crystal & case & theory & remark & net spin on all the As atoms [electrons] & net spin on all the Ga atoms [electrons] & net spin on all the N atoms [electrons] & net spin on all the Se atoms [electrons] \\
\hline
ZB GaAs & N_As–Se_As complex, Q = 0, S = 1/2, point group ~Cs & PBEsol on HSE06 geometries & this charge is never the stable one; the cell is far too small for this state & 0.40 & 0.53 & 0.05 & 0.01 \\